Calculated properties

When Sc6Ag4AlIn in I4/mmm is calculated with DFT (LDA) (remark: doubtful: it includes the strain energy of another functional's geometry), the enthalpy of formation is -0.36 eV per atom.